Within DFT-r2SCAN, Cu3NiCo [R3m] is found to have a shear modulus of 69 GPa and a Young's modulus of 184 GPa.